Task: estimate the r²SCAN+rVV10 result for the reaction Ru(cymene)(chd) → Ru(cymene)* + chd (Ru(cymene)(chd) = (1,3-cyclohexadiene)(p-cymene)ruthenium) on methyl-terminated amorphous SiO$_{2}$ with residual OH (2.8 Si-CH$_{3}$ and 1.4 OH per nm²), a model of SiOCH (1.45 nm² of surface per supercell) (remark: one patch of a glass that a learned potential made; the slab may have a lower form).
Answer: lower bound on the saddle-point imaginary frequency 62 1/cm